[DFT-r2SCAN] AgPtAuO₄ (Imma, No. 74): EFG tensor eigenvalue V_zz for Au = -16.1 ×10²¹ V/m², EFG asymmetry (Au) = 0.96, magnitude of C_Q(Au) = 213 MHz, highest Au NQR frequency = 122 MHz
[r2SCAN+rVV10 with HSE06 band edges] I4/mmm Bi₂O₂Se(103) on Immm RbO(001): CBM of Bi₂O₂Se relative to RbO = -3.28 eV